binary-encounter-Bethe (BEB) theory on G0W0 levels//ωB97X-D3(BJ) gives gaseous MoMe(CO) (name: carbonyl(methyl)molybdenum) (remark: not checked against measurements) a total electron-impact ionization cross section at 8 eV of 0.0180 Å², a total electron-impact ionization cross section at 10 eV of 0.796 Å², a total electron-impact ionization cross section at 12 eV of 1.92 Å², a total electron-impact ionization cross section at 15 eV of 3.67 Å², a total electron-impact ionization cross section at 20 eV of 6.42 Å² and a total electron-impact ionization cross section at 30 eV of 10.1 Å². rev-vdW-DF2//r2SCAN+rVV10 predicts that the reaction O-B(OMe)2* + H2O → O-B(OH)(OMe)* + MeOH (co-reactant's ligand exchange; following O-H* + B(OMe)3 → O-B(OMe)2* + MeOH; the grafted B is bonded to one O of the surface) on α-cristobalite SiO2(101) slab with 4.9 single Si–OH groups per square nanometer of surface (calculated in a cell of 1.63 square nanometers) (remark: not checked against measurements) has an adsorption energy before reaction (negative if bound) of -0.70 eV, a reaction energy (from the separated reactants to the separated products) of 0.36 eV, a reaction energy (from the separated reactants to the separated products, at the best site found) of 0.07 eV, a reaction energy (from the separated reactants to the adsorbed products, before desorption) of -0.40 eV and a desorption energy of the gaseous product of 0.76 eV. r2SCAN on r2SCAN+rVV10 geometries predicts that an F atom (in F5Ta; bonded to Ta, and to Si of the surface) of reacted TaF5 (turned into ClF5Ta (with Cl from the slab, on Si)) on Si(100)-(2×1) with two Cl atoms per dimer, one at each end (adsorbed at an areal density of 0.85/nm²) (remark: other products may be lower) has a Bader charge of F (ground state) of -0.87 e, a Bader charge of F (with the core hole, counting its charge) of -0.10 e and an adsorbate's gain of Bader electrons with the core hole (which overstates the charge transfer) of 0.21. HSE06 on r2SCAN geometries predicts that BP (F-43m) with 6.25% of the P atoms replaced by C (2.7×10²¹ cm⁻³) (periodic neutral impurities, r2SCAN lattice of the undoped host, spin-orbit coupling neglected) (remark: this method missed its lab check) has a theoretical change in the band gap on doping (between the host-like band edges) of -0.075 eV. DFT-r2SCAN gives a Si vacancy near the interface of SiO2 on Si0.75Ge0.25(110) strained to Si (2.6 Å into the Si0.75Ge0.25 from interface 2, at a site bonded to 2 Ge + 2 Si, Fermi level at the VBM of Si0.75Ge0.25, against Si) (remark: one site in one model; includes a wider rearrangement of the stack; not checked against measurements) a formation energy (charge 0) of 3.36 eV. DFT-r2SCAN gives an In atom (neighbours O at 2.07, 2.13, 2.17, 2.29 and 2.31 Å; H at 1.87 Å; nearest metal Zn at 3.22 Å; 1.87 Å from the defect) at an O vacancy holding two H (charge 0; as two H on metals; the missing O was bonded to 4 In; nearest metals In at 1.9 Å, In at 2.1 Å, In at 2.4 Å, In at 2.6 Å and In at 3.4 Å) in amorphous In-Zn oxide (In:Zn = 2:1) (remark: such values missed their lab check, which had only other elements; a learned potential made the glass) a quadrupole coupling C_Q of ¹¹⁵In of -197 MHz and a field-gradient asymmetry η of 0.80. r2SCAN+rVV10 predicts that initially clean Ge(100)-p(2×2) with buckled dimers after adsorption of 12.5 S atoms per nm² (simulation cell with a 1.28 nm² cross-section parallel to the surface) (remark: a rebuilt layer, which a real surface needn't reach; this method missed its lab check on level shifts) has a shift of the vacuum level from the unmodified surface (against the potential deep in the slab) of 1.09 eV. r2SCAN-D4/SMD//B3LYP-D4 predicts that the aqueous cleavage of the Si-P bond of SiF3-PH2 (a cluster model of phosphorus-doped silicon) by HF (associative pathway, 3 additional explicit waters, etchant concentration 1 mol/L) (remark: this method missed its lab check) has a Gibbs energy barrier at 25 °C (largest rise from the reactants or any minimum reached first) of 33.3 kJ/mol and a log10 of the Eyring rate per bond in s⁻¹ (25 °C, 1 mol/L of etchant) of 7.0. DFT-r2SCAN predicts that germanium at the yttrium position neighboring silicon at the yttrium position in bixbyite Y2O3 (Y site (6 × O, 2.25–2.33 Å), q = +2) (remark: such values missed their lab check) has an initial-state O 1s binding-energy shift from the perfect crystal (one atom 3.5 Å from the defect's centre) of 1.09 eV, an initial-state O 1s binding-energy shift from the perfect crystal (one atom 3.6 Å from the defect's centre) of 1.35 eV and an initial-state O 1s binding-energy shift from the perfect crystal (one atom 4.6 Å from the defect's centre) of -0.20 eV. DFT-PBEsol gives a kink in the B step (close-packed, with a triangular microfacet) on the (111) surface of Ni (Fm-3m) (derived from the unreconstructed high-index (13 15 7) face with one kink every 8.6 Å and 7.1 Å wide terraces) (remark: the same calculation in r2SCAN+rVV10 missed its lab check) a kink formation energy of 225 meV, a mean distance between thermal kinks (estimated at 25 °C for independent kinks) of 790 nm, a mean distance between thermal kinks (estimated at 200 °C for independent kinks) of 31 nm and a mean distance between thermal kinks (estimated at 400 °C for independent kinks) of 6.2 nm. HSE06//r2SCAN+rVV10 gives HCl-dosed hydroxylated m-ZrO2(001), 7.5 bridging OH/nm² before dosing and 1.9 HCl/nm² adsorbed (simulation cell with a 1.07 nm² cross-section parallel to the surface) a shift of the vacuum level from the unmodified surface (against the potential deep in the slab) of 0.54 eV. DD-PBE0 on HSE06 geometries predicts that lanthanum at the aluminum position neighboring lanthanum at the aluminum position in α-Al2O3 (charge -1, spin 1/2, about C1 symmetry, nucleus: O with 4 Al at 1.87 to 2.04 Å, 3.04 Å from the atom with the most spin) has an isotropic ¹⁷O hyperfine coupling a of -16.3 MHz, an axial ¹⁷O hyperfine coupling b (A∥ = a + 2b) of -0.94 MHz, a quadrupole coupling eQVzz/h of ¹⁷O of 1.98 MHz and a net spin on the atom (in its Voronoi cell) of 0.016 electrons. r2SCAN on HSE06 geometries gives silicon at the hafnium position neighboring titanium at the hafnium position in monoclinic HfO2 (P21/c) (charge -1, spin 1/2, about C1 symmetry, nucleus: Ti with 7 O at 2.01 to 2.33 Å and 1 Si at 2.83 Å, part of the defect and with the most spin) (remark: not checked against measurements) a quadrupole coupling eQVzz/h of ⁴⁷Ti of -42.1 MHz. harmonic transition-state theory on rev-vdW-DF2 predicts that the surface reaction CHCCHCO_ads → CHCCH_ads + CO_ads over Rh(100) (remark: this method missed its lab check on barriers) has a log10 of the forward rate constant in s⁻¹ (200 °C) of 6.5, a log10 of the forward rate constant in s⁻¹ (300 °C) of 7.7, a log10 of the forward rate constant in s⁻¹ (400 °C) of 8.5, a log10 of the backward rate constant in s⁻¹ (300 °C, per site at unit coverages) of 1.2 and a log10 of the reaction probability per collision from the gas (300 °C) of 0.0. DLPNO-CCSD(T)/CBS//B3LYP-D4 plus ωB97M-V/SMD solvation gives aqueous-phase acidic hydrolysis of the silicon–nitrogen bond by H3O⁺ in silicon nitride modeled as the Si(NH2)2(OH)-NHSiH3 cluster (associative pathway, 2 additional explicit waters, etchant concentration 1 mol/L) (remark: this method missed its lab check; in ωB97M-V/SMD it lies below a neighboring minimum, so is no barrier from that side) a Gibbs energy of the third transition state relative to the separated reactants (Si-O forms, 25 °C) of -43.7 kJ/mol. r2SCAN on PBEsol geometries gives Ru48W12C40 as a non-crystalline solid (prepared by the melt-quenching technique) (remark: some light atoms bonded to each other; a learned potential made the glass) a rough share of the projected density of states at the Fermi level (on Ru) of 80 %, a rough share of the projected density of states at the Fermi level (on W) of 14 % and a rough share of the projected density of states at the Fermi level (on C) of 6 %.